formula & symmetry & measured & method & B$_{0}$ [GPa] \\
\hline
LaMg$_{5}$Sn$_{2}$ & #71 & - & r2SCAN meta-GGA & 47 \\
spinel manganese dioxide & - & MnO2 (pyrolusite, P42/mnm): bulk modulus = 260 GPa (isothermal) & r²SCAN+U & 112 \\
CrMoSe$_{4}$ & #187 & - & r²SCAN+rVV10 & 44 \\
Ta$_{4}$CoSi & #97 & - & r2SCAN meta-GGA & 228 \\
BaAgGa$_{6}$ & #123 & - & r2SCAN meta-GGA & 60 \\
NiPd2Pt2 & I4/mmm & - & r2SCAN meta-GGA & 219 \\
La$_{5}$Co$_{3}$ & #2 & - & r2SCAN meta-GGA & 37 \\
ordered ZnSe$_{0.25}$S$_{0.75}$ & #160 & - & r2SCAN meta-GGA & 75 \\
Ba$_{3}$SrRu$_{2}$O$_{9}$ & #164 & - & r2SCAN meta-GGA & 108 \\
Sr$_{3}$In$_{2}$O$_{6}$ & #139 & - & r2SCAN meta-GGA & 106 \\
YRu$_{2}$Zn$_{3}$ & #191 & - & r2SCAN meta-GGA & 137 \\
Y$_{2}$ZnAl & #123 & - & r2SCAN meta-GGA & 66 \\
MnV4O12 & P1 & - & r²SCAN+U & 89 \\
AgVO$_{3}$ (silver metavanadate) & #11 & - & r2SCAN meta-GGA & 64 \\
KNdP$_{4}$O$_{12}$ (potassium neodymium tetraphosphate) & #4 & - & r2SCAN meta-GGA & 48 \\
BaSn2S4 & Pnma & - & r²SCAN+rVV10 & 33 \\